gamma-Mg17Al12: theory against experiment

### Formation energy
| source | value | notes |
|---|---|---|
| r2SCAN meta-GGA | -0.017 eV/atom | calculated |
| lab | -110 kJ/mol, or -0.039 eV/atom | formation enthalpy, α-Mn type |

### Young's modulus
| source | value | notes |
|---|---|---|
| r2SCAN meta-GGA | 69.6 GPa | calculated |
| lab | 71.9 GPa | - |
| lab | 75.8 GPa | β, precipitate in AZ 61 alloy, 4 mN peak load, nanoindentation |